{"compound": "monoclinic Nb5Ir intermetallic", "space_group": "C2/m, no. 12", "method": "HSE06", "mean atomic volume [A^3/atom]": 17}